Relaxed structures from a DFT study of the aqueous cleavage of the Zn-O bond of Zn(OH)(H2O)2-OSn(OH)3 (a cluster model of an oxide of In, Ga, Zn or Sn, such as IGZO or ITO) by oxalic acid; 3 further explicit waters

They can include metastable forms and fragments. Learned potentials proposed many of the starting structures.

An intermediate (2 C, 16 H, 14 O, 1 Sn and 1 Zn atoms, singlet), relaxed in B3LYP-D4 in a continuum of water:
34
pbc="F F F"
O -2.109 0.67 -0.699
Sn -1.065 -0.748 -1.775
O -0.002 -1.991 -2.965
O -0.612 0.962 -3.171
O 0.599 -0.189 -0.694
Zn 0.841 0.217 1.344
O -1.328 -2.25 -0.184
O -1.197 0.638 1.748
O 1.124 0.755 3.455
O 0.463 -1.845 1.68
C 1.52 -2.573 1.677
O 1.539 -3.807 1.709
C 2.879 -1.781 1.612
O 3.937 -2.419 1.716
O 2.78 -0.522 1.446
O 1.312 2.218 0.756
O -2.799 -1.261 -2.674
O -0.55 2.817 -1.172
H -3.061 0.645 -0.887
H 0.926 -2.013 -2.683
H 0.174 0.828 -3.727
H -0.686 -2.166 0.592
H -1.666 0.686 0.863
H 0.663 2.533 0.076
H 2.057 0.902 3.68
H 0.662 1.556 3.752
H -1.315 1.507 2.16
H 1.268 2.858 1.483
H -1.283 2.213 -0.885
H -2.655 -1.983 -3.306
H -0.936 3.703 -1.244
H -0.459 1.791 -2.644
H -2.223 -2.297 0.191
H 1.202 0.346 -1.231

An intermediate (2 C, 16 H, 14 O, 1 Sn and 1 Zn atoms, singlet), relaxed in B3LYP-D4 in a continuum of water:
34
pbc="F F F"
O -2.007 0.558 -0.036
Sn -1.253 -1.047 -1.088
O -0.421 -2.569 -2.128
O 0.759 1.95 -2.513
O 0.618 -0.358 -0.457
Zn 1.117 0.185 1.428
O -1.266 -2.306 0.732
O -0.711 0.736 2.262
O -1.164 0.248 -2.874
O 0.837 -1.766 2.143
C 1.922 -2.342 2.511
O 2.045 -3.529 2.821
C 3.174 -1.39 2.552
O 4.247 -1.829 2.976
O 2.974 -0.199 2.125
O 1.529 2.206 1.063
O -3.138 -1.629 -1.522
O -0.632 2.865 -0.389
H -2.977 0.588 -0.07
H 0.546 -2.531 -2.065
H 0.992 2.563 -3.227
H -0.459 -2.227 1.333
H -1.343 0.71 1.485
H 2.328 2.364 0.535
H -0.411 0.929 -2.853
H -1.062 -0.257 -3.699
H -0.721 1.652 2.581
H 0.77 2.578 0.538
H -1.236 2.081 -0.283
H -3.138 -2.485 -1.978
H -1.178 3.659 -0.29
H 0.307 2.488 -1.817
H -2.045 -2.17 1.297
H 0.996 0.269 -1.096

An intermediate (2 C, 16 H, 14 O, 1 Sn and 1 Zn atoms, singlet), relaxed in B3LYP-D4 in a continuum of water:
34
pbc="F F F"
O -2 0.579 0.041
Sn -1.216 -0.825 -1.248
O -0.356 -2.162 -2.499
O 0.859 2.231 -2.142
O 0.641 -0.202 -0.528
Zn 1.118 0.044 1.422
O -1.276 -2.314 0.383
O 1.51 2.096 1.37
O -0.707 0.474 2.329
O 0.821 -1.996 1.851
C 1.888 -2.614 2.198
O 2.001 -3.829 2.371
C 3.133 -1.675 2.41
O 4.188 -2.165 2.824
O 2.946 -0.44 2.127
O -1.125 0.698 -2.865
O -3.087 -1.332 -1.821
O -0.641 2.935 -0.002
H -2.97 0.593 0.019
H 0.6 -2.208 -2.339
H 1.317 2.882 -2.696
H -1.442 -3.218 0.066
H 0.749 2.533 0.901
H -1.947 1.212 -2.949
H -1.344 0.509 1.555
H -1.011 -0.257 2.89
H 2.306 2.333 0.868
H -0.38 1.366 -2.738
H -1.238 2.14 0
H -3.059 -2.014 -2.51
H -1.19 3.703 0.216
H 0.391 2.73 -1.431
H -0.461 -2.353 0.979
H 0.982 0.546 -1.054

An intermediate (2 C, 16 H, 14 O, 1 Sn and 1 Zn atoms, singlet), relaxed in B3LYP-D4 in a continuum of water:
34
pbc="F F F"
O 3.026 -2.681 0.108
Sn 2.034 -0.961 0.49
O 3.696 0.057 1.043
O 1.201 -1.515 2.279
O 0.783 0.687 0.634
Zn -1.286 0.771 0.782
O -1.453 2.67 -0.165
O -1.352 -1.017 1.887
O -3.439 0.785 0.888
O -1.38 1.51 -2.532
C -1.167 0.308 -2.269
O -1.335 -0.238 -1.125
C -0.654 -0.602 -3.401
O 0.585 -0.874 -3.388
O -1.487 -0.988 -4.245
O 2.362 -0.332 -1.617
O 0.372 -2.09 -0.471
O -1.217 1.845 2.674
H 3.982 -2.543 0.198
H 3.46 0.917 1.423
H 1.422 -2.435 2.493
H -1.452 2.406 -1.129
H -1.833 -0.908 2.721
H 1.066 1.381 0.017
H -3.843 1.384 0.24
H -3.838 -0.083 0.713
H 2.625 0.598 -1.715
H -0.359 1.747 3.118
H 1.603 -0.502 -2.287
H -0.414 -1.286 2.137
H 0.658 -2.574 -1.263
H -0.36 -1.467 -0.774
H -1.341 2.803 2.575
H -0.668 3.226 -0.038

The products' complex (2 C, 16 H, 14 O, 1 Sn and 1 Zn atoms, singlet), relaxed in B3LYP-D4 in a continuum of water:
34
pbc="F F F"
O -1.362 1.684 -0.109
Sn 0.481 2.374 0.865
O 2.397 2.985 1.949
O 1.616 -1.442 -0.134
O 1.683 1.164 -0.254
Zn -0.355 -2.182 -0.371
O 0.731 3.85 -0.513
O 0.237 -4.098 0.39
O -0.534 3.496 2.22
O -0.02 -2.768 -2.342
C -0.28 -1.89 -3.227
O -0.136 -2.023 -4.451
C -0.831 -0.522 -2.684
O -1.05 0.408 -3.465
O -1.016 -0.487 -1.414
O 0.348 0.781 2.14
O -0.852 -1.448 1.523
O -2.375 -3.044 -0.468
H -1.763 2.351 -0.691
H 3.2 2.926 1.402
H 2.017 -1.682 0.715
H 0.253 4.656 -0.264
H 0.839 -4.053 1.151
H 1.645 -0.434 -0.175
H -0.583 4.426 1.951
H 2.386 3.888 2.311
H 0.699 -4.643 -0.268
H 0.021 1.065 3.007
H -3.044 -2.38 -0.701
H -1.805 -1.299 1.621
H -2.684 -3.431 0.367
H -0.408 -0.568 1.75
H -1.25 0.836 -0.674
H 1.799 1.506 -1.154

The products' complex (2 C, 16 H, 14 O, 1 Sn and 1 Zn atoms, singlet), relaxed in B3LYP-D4 in a continuum of water:
34
pbc="F F F"
O 2.045 0.743 -0.398
Sn -1.88 1.822 -0.276
O -0.744 1.461 1.566
O -1.897 -0.148 -0.806
O -0.11 1.915 -1.297
Zn 1.754 -1.29 0.012
O -1.813 3.841 -0.059
O 0.243 -1.482 -1.462
O 3.133 -1.98 -1.492
O 1.402 -3.179 0.821
C 0.538 -3.222 1.755
O 0.166 -4.239 2.358
C -0.097 -1.842 2.157
O -0.989 -1.798 3.008
O 0.391 -0.829 1.536
O -3.644 1.544 0.699
O -2.96 2.172 -2.257
O 3.487 -1.11 1.335
H 1.213 1.197 -0.749
H -1.287 1.539 2.369
H -2.529 -0.656 -0.274
H -2.605 4.182 0.384
H 0.512 -1.13 -2.324
H -3.983 2.374 1.068
H 3.901 -2.453 -1.131
H 2.736 -2.593 -2.132
H -0.586 -0.967 -1.207
H -0.302 0.537 1.605
H 4.217 -0.576 0.984
H -3.522 2.967 -2.276
H -3.53 1.434 -2.534
H 2.732 0.897 -1.064
H 3.884 -1.966 1.563
H 0.124 2.837 -1.481

The products' complex (2 C, 16 H, 14 O, 1 Sn and 1 Zn atoms, singlet), relaxed in B3LYP-D4 in a continuum of water:
34
pbc="F F F"
O -2.415 2.256 0.96
Sn -1.291 1.76 -0.922
O -0.143 0.928 -2.41
O -1.161 3.737 -1.363
O 0.368 1.701 0.274
Zn 1.892 -1.596 -0.44
O -1.833 -0.242 -0.166
O 0.744 -1.493 -2.138
O 2.481 0.338 -0.252
O 2.542 -2.614 1.206
C 1.781 -2.554 2.232
O 2.022 -3.031 3.345
C 0.427 -1.797 2.005
O -0.319 -1.558 2.962
O 0.206 -1.473 0.788
O -3.076 1.56 -1.864
O 3.494 -2.385 -1.542
O -1.933 0.689 3.012
H -2.237 3.159 1.274
H -0.574 1.025 -3.273
H -0.332 4.107 -1.022
H -1.059 -0.747 0.253
H 0.359 -0.556 -2.252
H -3.285 2.37 -2.355
H 2.904 0.708 -1.042
H 1.659 0.913 -0.064
H -0.018 -2.093 -2.122
H -2.219 -0.821 -0.843
H -1.398 -0.136 2.91
H 3.272 -2.7 -2.434
H 3.974 -3.114 -1.115
H -2.226 1.64 1.739
H -2.754 0.409 3.445
H 0.15 1.609 1.215

The reactants' complex (2 C, 16 H, 14 O, 1 Sn and 1 Zn atoms, singlet), relaxed in B3LYP-D4 in a continuum of water:
34
pbc="F F F"
O 3.86 0.55 -0.193
Sn 2.144 -0.508 -0.055
O 3.067 -2.097 -0.893
O 2.163 -1.038 1.924
O 1.013 1.13 0.544
Zn -0.8 1.09 1.392
O -0.143 -0.232 2.887
O -1.465 2.371 -0.168
O -2.48 -0.046 1.087
O -1.936 -1.687 -4.132
C -1.434 -1.54 -3.002
O -0.601 -2.323 -2.442
C -1.849 -0.31 -2.174
O -1.047 0.676 -2.165
O -2.929 -0.369 -1.54
O 1.518 0.177 -2.079
O 0.22 -1.576 -0.164
O -1.239 2.569 2.777
H 3.764 1.419 0.226
H 2.438 -2.819 -1.044
H 2.409 -1.969 2.046
H 0.76 -0.599 2.628
H -1.376 1.813 -0.996
H 1.091 1.872 -0.075
H -2.716 -0.139 0.124
H -2.41 -0.949 1.437
H 0.528 0.365 -2.179
H -0.682 2.591 3.574
H 1.755 -0.448 -2.785
H -2.404 2.607 -0.109
H -0.1 -1.909 -1.094
H 0.148 -2.319 0.456
H -1.232 3.474 2.424
H -0.033 0.172 3.762

The reactants' complex (2 C, 16 H, 14 O, 1 Sn and 1 Zn atoms, singlet), relaxed in B3LYP-D4 in a continuum of water:
34
pbc="F F F"
O 3.874 0.594 -0.169
Sn 2.162 -0.473 -0.041
O 3.094 -2.046 -0.899
O 2.185 -1.023 1.932
O 1.029 1.157 0.577
Zn -0.786 1.119 1.417
O -0.075 -0.139 2.935
O -1.456 2.388 -0.147
O -2.471 -0.02 1.123
O -1.93 -1.658 -4.116
C -1.414 -1.515 -2.991
O -0.566 -2.292 -2.449
C -1.833 -0.296 -2.148
O -1.041 0.699 -2.143
O -2.904 -0.372 -1.501
O 1.532 0.23 -2.058
O 0.246 -1.552 -0.167
O -1.219 2.603 2.798
H 3.776 1.456 0.264
H 2.468 -2.768 -1.064
H 2.429 -1.955 2.045
H -0.675 -0.862 3.176
H -1.368 1.827 -0.973
H 1.116 1.909 -0.029
H -2.699 -0.12 0.157
H -2.419 -0.921 1.481
H 0.54 0.408 -2.157
H -0.636 2.636 3.574
H 1.775 -0.387 -2.769
H -2.395 2.624 -0.085
H -0.066 -1.884 -1.099
H 0.179 -2.3 0.449
H -1.24 3.506 2.441
H 0.786 -0.572 2.637
